DFT results

Formula & Space group & Theory & Remark & C11 [GPa] & C12 [GPa] & C13 [GPa] & C33 [GPa] & C44 [GPa] \\
\hline
lutetium tantalate & No. 88 & PBEsol & doubtful: the cell is unstable against strain in DFT & 280.2 & 142.1 & 69.27 & 231.6 & 26.47 \\